## L12 AuCu3 in Pm-3m
DFT (r2SCAN) results
density of states within about 0.2 eV of the Fermi energy: 0.277 states/eV per atom
shear modulus (VRH average): 54.78 GPa
Hill Young's modulus EH: 147.8 GPa
elastic constant C11: 209.5 GPa
elastic constant C12: 140.3 GPa
elastic constant C44: 74.60 GPa
experiment: C11 190.7 GPa (fcc, single crystal, ordered), C12 138.3 GPa (fcc, single crystal, ordered), C44 66.3 GPa (fcc, single crystal, ordered); AuCu3 (fcc, Fm-3m): Young's modulus 114.74 GPa (polycrystal)